Calculated properties

- W(CH2)(CH3)5 adsorbed on W(110): r2SCAN+rVV10//rev-vdW-DF2 (remark: the same calculation in rev-vdW-DF2 missed its lab check; some starts fell apart, so it may be short-lived) formation energy relative to W(s), CH4(g) and H2(g) 3.69 eV
- Si(111) with a single hydrogen atom chemisorbed on each first-layer silicon atom, etch step H2O2(g) → H2O (near the surface, with no covalent bond to it) + O (on a further Si), with the surface's Si-Si parted, and Si-H formed (the first reaction of H2O2 near the Si-Si back bond of (*Si)3Si(OH)), A_cell = 1.15 nm²: HSE06-D3(BJ)//r2SCAN+rVV10 (remark: r2SCAN+rVV10 missed its lab check on barriers; another bond may react more easily) intrinsic activation barrier (referenced to the adsorbed reactants) 1.26 eV, saddle-point energy relative to the separated-reactant asymptote 0.85 eV, reverse barrier 3.92 eV
- cubic BN (F-43m) with Zn at 6.25% of the B positions and a dopant density of 5.3 × 10²¹ /cm³, neutral dopants in a periodic supercell, undoped r2SCAN lattice parameters: r2SCAN (remark: not checked against measurements) mean normal strain (ε_xx + ε_yy + ε_zz)/3 on freeing the cell 1.704 %, (Δa/a)/N_dopant 3.20 Å^3, calculated ΔE_g from dopant-induced strain only -0.067 eV
- adsorbed Ti(CH3)2 on Si–Ti-terminated C54-TiSi2(131) (lattice constants ordered a < b < c): RPBE//rev-vdW-DF2 (remark: the same calculation in rev-vdW-DF2 missed its lab check) formation energy relative to Ti(s), CH4(g) and H2(g) 0.03 eV
- product adduct in the gas-phase ligand-exchange reaction of Ta(CH3)2F3 with Al(CH3)3 to give Ta(CH3)3F2 and Al(CH3)2F, singlet state: ωB97M-V//ωB97X-D3(BJ) (remark: not checked against measurements) H − H(separated reactants) at 298 K -115.4 kJ mol⁻¹
- organosilicate glass (SiCOH) with CH2 as a quarter of its bridges (modelled as Si32C16O48H32), reaction Si-O + H2S → Si-SH + H-O of one molecule with one Si-O bond, at one 1.62 Å bond picked as typical, with the attacked Si bonded to 4 O, and the leaving O to 2 Si at an angle of 136° to the bond: r2SCAN on r2SCAN+rVV10 geometries (remark: not checked against measurements; the glass is a bond-switching model) E(pre-reaction complex) − E(empty glass) − E(free molecule) 0.69 eV
- individual Au atom on an uncovered ZrN(100) substrate: r2SCAN+rVV10 (remark: the program warned about an electronic state) nearest Zr neighbor distance in the transition-state geometry of the most favorable hop 2.67 angstrom, height h at the TS of the most favorable hop, above the top atom of the clean surface 2.62 angstrom, Bader charge at the saddle point for the most favorable hop -0.71 e, unsigned Hirshfeld spin moment of the adatom in the transition state for the easiest hop 0.00 μB
- bixbyite In2O3, (N_O–Ga_In) defect complex, charge +3, spin 1, on the In site with 6 O at a mean 2.19 Å, about C1 symmetry, nucleus: In with 5 O at 2.09 to 2.17 Å, 2.87 Å from the atom with the most spin: DD-PBE0 on HSE06 geometries (remark: the ground state is unsure) ¹¹⁵In nuclear quadrupole coupling constant 237 MHz, site spin magnetisation (Voronoi-cell integration) 0.010 electrons
- o-HfO2 (Pca21), (Ti_Hf–Al_Hf) defect complex, lowest-energy structure taken separately for each charge: r2SCAN (remark: the pair may not be bound; the supercell may bias an open shell's anisotropy; not checked against measurements) lowest principal value of the defect elastic dipole, q = -2, Fermi energy at the valence-band maximum (expansion positive) -6.8 eV, middle eigenvalue of the elastic dipole tensor, charge state -2, E_F at the valence band maximum (positive for lattice expansion) -0.5 eV, elastic dipole tensor, max. principal value (q = -2, E_F at VBM, > 0 for expansion) 6.8 eV
- gas-phase Sc(N(CH3)2)3···Cl reactant complex of the abstraction giving Sc(CH3NCH2)(N(CH3)2)2 + HCl, multiplicity = 2: r2SCAN-D4//ωB97X-D3(BJ) (remark: not checked against measurements) H − H(separated reactants) at 298 K -346.8 kJ mol⁻¹
- Ir(111) (clean), band of the antisymmetric Mo-F stretch of F bonded to Mo (the lower in wavenumber of 2 such; one mode per cell) at the reacting site after the step MoF6 → MoF5* + F*, 1.0 nm² per periodic cell: PBEsol (remark: such values missed their lab check in r2SCAN+rVV10; the product may have lower forms) harmonic wavenumber 640 1/cm
- clean 4H-SiC(11-20) surface, C atom (bonded to 2 C and N, and to C of the surface) of intact adsorbed aniline, surface coverage 0.93 nm⁻²: HSE06 ΔSCF on r2SCAN+rVV10 geometries binding energy E_b of the carbon 1s level with respect to the vacuum level of the surface without adsorbates (calibrated to one measured line) 292.14 eV, ΔE_B(C 1s) relative to the substrate line 4.24 eV
- wurtzite GaN (P63mc), (Be_Ga–Be_Ga) defect complex, charge -1, Cs symmetry, local vibrational mode: the 5th highest of 9, in a phonon gap: r2SCAN modal KE fraction on the defect Be with the larger d_min(Be–N) 0.28, fraction of the mode's kinetic energy on one N atom 1.80 Å from the defect Be atom 0.23, fraction of the mode's kinetic energy on one N atom 1.81 Å from the defect Be atom 0.23, fraction of the mode's kinetic energy on one N atom 1.77 Å from the defect Be atom 0.03, fraction of the mode's kinetic energy on one N atom 1.84 Å from the defect Be atom 0.02, angle between the c axis and the displacement of the defect Be atom farther from its nearest N 89 deg
- low-cristobalite SiO2(101) (single-silanol coverage: 4.9 nm⁻²), band of the bend of OH bonded to Si (the lower in wavenumber of 2 such; one mode per cell) at the reacting site before the step O-Ru(C5H5)* + H2O → O-Ru(OH)* + CpH (earlier: RuCp2 binds at O-H and loses Cp as CpH), 1.6 nm² per periodic cell: r2SCAN+rVV10 (remark: not checked against measurements) infrared intensity per cell for polarization perpendicular to the surface 2.6 km/mol
- entrance-channel complex of the gas-phase SnCl4 + CH3CH2OH → Sn(CH3CH2O)Cl3 + HCl protolysis, singlet state: PBE0-D3(BJ)//ωB97X-D3(BJ) (remark: not checked against measurements) H − H(separated reactants) at 298 K -39.0 kJ mol⁻¹
- B grain-boundary diffusion in the (20-21)[1-210] symmetric tilt GB of HCP Ru: r2SCAN (remark: this method missed its lab check) relative energy of substitutional B, referenced to the most stable B state there 0.93 eV, relative energy of interstitial B, referenced to the most stable B state there 0.00 eV
- antiparallel MgCl2/SnS2 heterobilayer with AbC BaC stacking (MgCl2 on top), stacking written from the bottom layer up, anion sites capitalized, lattice mismatch fully accommodated by strain: optB86b-vdW (remark: not checked against measurements) VBM relative to the vacuum level above -6.762 eV, E_C − E_vac,top -5.276 eV
- Al2O3 on 4H-SiC(0001), O atom (bonded to 4 Al at 1.81 to 2.13 Å; 2.3 Å from the defect's centre; 5.0 Å into the amorphous Al2O3 from the interface at the Si face (0001) of 4H-SiC) at an O vacancy (charge 0; 5.3 Å into the amorphous Al2O3 from the interface at the C face (000-1) of 4H-SiC) in a stack: PBEsol ΔSCF on HSE06 geometries (remark: atoms' shifts narrowly missed their lab check; one small model of the interface; not converged with the cell's size) O 1s XPS peak shift toward higher binding energy from the average position inside the amorphous Al2O3 before the defect is introduced 0.27 eV, initial-state O 1s CLS vs. the mean line of the defect-free a-Al2O3 interior 0.50 eV
- S-exchanged, initially bare MgO(100) (8.5 O nm⁻² replaced), reaction O(surface) + 1/2 S2(g) → S(surface) + 1/2 O2(g), 1.41 nm² slab cell: rev-vdW-DF2//r2SCAN+rVV10 (remark: not checked against measurements; a rebuilt layer, which a real surface needn't reach) mean differential reaction energy over the range from zero to this coverage 2.47 eV
- O-site Cl in amorphous Ga-Zn mixed oxide ([Ga]:[Zn] = 1:1): DD-PBE0 (remark: a learned potential made the glass; not checked against measurements) standard deviation over sites of the reaction energy for filling the O vacancy from ½Cl2 (charge 0 when empty, +1 when filled, Fermi level at the CBM) 0.45 eV, standard deviation over sites of the reaction energy for filling the O vacancy from ½Cl2 (charge +2 when empty, +1 when filled, Fermi level at the CBM) 0.55 eV
- β-Ga2O3, Bi_Ga defect, on Ga bonded to 6 O at 2.00 Å on average, magnetization 1 μB per cell at charge +1 and 0 μB per cell at charge 0: r2SCAN (remark: this method missed its lab check) trap level E_t − E_v (+1/0) 1.30 eV, trap depth E_c − E_t (+1/0) 1.72 eV
- Ge(100)-(2×1), with one OH and one H on each dimer, and every OH on the same side of the row, surface Ge atom (bonded to 3 Ge, and to N of the adsorbate; 1.6 Å below the adsorbate-free surface's top heavy atom) beside reacted Hf(NMe2)4 (turned into C8H26HfN4O (with H2O from the slab, on Ge and O)), coverage 0.78 per nm²: r2SCAN on r2SCAN+rVV10 geometries (remark: other products may be lower) net Bader charge of the germanium atom in the ground state 0.48 e, final-state partial charge on Ge from Bader analysis, including the charge of the core hole 0.21 e
- NH2/NH-terminated amorphous Si3N4 after structural rearrangement, one impact of a neutral 25 eV Ne atom, impacting along the normal, in-plane distances 1.12 Å from N (4.2 Å below the top) and 0.41 Å from Si (5.2 Å below the top), at 0 K, when the force on the projectile peaks: RPBE on r2SCAN geometries (remark: not checked against measurements; one trajectory, not a mean; a learned potential made the glass) potential energy U, with U = 0 for the slab at rest and the projectile infinitely far away 10.84 eV
- a-InGaZnO (In:Ga:Zn = 2:1:1), O atom (neighbours Ga at 1.82 Å (which has 4 O), In at 2.25 Å (6 O), In at 2.31 Å (6 O), In at 2.39 Å (6 O); 2.19 Å from the defect) at an O vacancy (charge +2; the missing O was bonded to 2 In and 1 Ga; nearest metals In at 2.0 Å, In at 2.3 Å, Ga at 2.5 Å, In at 3.1 Å and In at 3.4 Å): r2SCAN with half a core hole (remark: such values missed their lab check; a learned potential made the glass; includes a lasting rearrangement of the glass) O K-edge NEXAFS onset shift referenced to the same atom without the defect -0.17 eV, E_centroid(with defect) − E_centroid(without defect) for the same atom's O K-edge absorption -0.43 eV
- SiH2Cl2/r-GeO2(110) (clean), intact molecule, surface coverage 0.93 nm^-2: HSE06-D3//r2SCAN+rVV10 (remark: not checked against measurements; depends on the slab's thickness; at best metastable, as a reacted form is lower in r2SCAN+rVV10) E_slab+ads − E_slab − E_ads,free -0.90 eV
- Al2O3 (amorphous, bare surface), C atom (bonded to 3 H and Ga; one of 2 alike) of intact adsorbed GaMe3, surface coverage 0.90 nm⁻²: r2SCAN ΔSCF on r2SCAN+rVV10 geometries (remark: not checked against measurements; one small patch, and a learned potential made the glass; partly dissociated, with a bond stretched by over 18%; at best metastable, as a reacted form is lower) C 1s XPS chemical shift vs. gas-phase Ga(CH3)3 (C bonded to 3 H and Ga) 0.11 eV, ΔE_IS(C 1s) vs. C bonded to 3 H and Ga in gaseous GaMe3 0.84 eV, relaxation part of the C 1s core-level binding-energy shift relative to C with 3 H and Ga neighbors in isolated gas-phase GaMe3 -0.73 eV
- BN (F-43m), vacancy of B next to interstitial H, charge -1, spin 1/2, about Cs symmetry, nucleus: H with 1 N at 1.04 Å, part of the defect, 2.09 Å from the atom with the most spin: r2SCAN on HSE06 geometries ¹H Fermi contact coupling 1.11 MHz, ¹H dipolar hyperfine coupling T (A∥ = a_iso + 2T) 5.35 MHz, site spin magnetisation (Voronoi-cell integration) 0.014 electrons
- Mo3Al (Pm-3n), chromium diffusing by the vacancy mechanism, replacing molybdenum, with a molybdenum-site vacancy as its partner: optB86b-vdW on r2SCAN geometries (remark: the same calculation in r2SCAN missed its lab check; an upper bound) diffusion activation energy at constant vacancy concentration 2.97 eV
- orthorhombic (Pca2_1) ZrO2(001) ferroelectric capacitor with Ti-terminated TiN(111) electrodes at zero bias, 8 cation planes thick, rock-salt TiN strained to fit the film, abrupt single-domain model, polarization counted from cubic fluorite, with 1/2 O removed for each outermost cation at its top interface, polarized toward the top interface: TASK on r2SCAN+rVV10 geometries (remark: the same calculation in HSE06 missed its lab check; a band edge is near the Fermi level in r2SCAN+rVV10, so carriers may spill into the film; electrons in the film probably pin an interface's barrier) n-type Schottky barrier with polarisation pointing away from the interface 1.02 eV, electron injection barrier at the electrode to which the polarization points 0.10 eV, depth of the valence-band maximum below the electrode Fermi level (P away from the interface) 4.12 eV, E_F − E_V at the interface that the polarisation points towards 5.03 eV
- SiO2/Si(001) structure after nitridation, N atom (bonded to 3 Si at 1.73 to 1.83 Å; 3.2 Å from the defect's centre; 0.3 Å into the amorphous SiO2 from the interface) at a Si dangling bond (backed by three Si) with N in place of the Si (charge 0; 1.8 Å into the Si from the interface) in a stack: HSE06 (remark: one small model of the interface) ground-state IAO charge of N -1.09 e
- PtAl2 (Fm-3m), fluorite lattice, stretched by the same strain in all directions in the (100) plane, thickness free to change: r2SCAN (remark: past the first instability in r2SCAN) lowest vibrational frequency of a small supercell biaxially strained by 12% (rigid translations removed, imaginary shown as negative) 1.43 THz, lowest vibrational frequency of a small supercell biaxially strained by 14% (rigid translations removed, imaginary shown as negative) 1.39 THz, lowest vibrational frequency of a small supercell biaxially strained by 16% (rigid translations removed, imaginary shown as negative) -2.23 THz, lowest vibrational frequency of a small supercell biaxially strained by 18% (rigid translations removed, imaginary shown as negative) -3.45 THz, lowest vibrational frequency of a small supercell biaxially strained by 20% (rigid translations removed, imaginary shown as negative) -4.34 THz
- amorphous oxide of Ga and Zn in the atomic ratio 2:1, O atom (bonded to 2 Ga and 1 Zn; 3.16 Å from the defect) at an O vacancy holding one H (charge +1; as H on metal; the missing O was bonded to 3 Ga; nearest metals Ga at 1.7 Å, Ga at 2.1 Å, Ga at 3.0 Å, Ga at 3.0 Å and Zn at 3.1 Å): LAK on r2SCAN geometries (remark: such values missed their lab check; a learned potential made the glass) ¹⁷O QCC (C_Q) -4.36 MHz